Simulation summary

## MgZr2In in I4/mmm
r2SCAN results
lightness (L*): 75
color coordinate a*: 0.00
colour coordinate b*: -1
CIE 1976 a,b chroma: 1

## Li3Mn2ZrSe6 in C2/m
HSE06 results
calculated E_g (one spin channel): 1.91 eV

## VFeZn in I4mm
r2SCAN results
ω_p: 3.39 eV
r.m.s. Fermi speed: 2.89 ×10⁵ m/s
figure of merit ρ_0λ: 13.7 ×10⁻¹⁶ Ω m²
smallest principal plasma frequency: 2.59 eV
plasma frequency along the direction where it is highest: 3.73 eV
ρλ product along the best axis: 11.9 ×10⁻¹⁶ Ω m²

## FeNi14Si in P4/mmm
r2SCAN results
local magnetic moment on Fe: 3.12 μ_B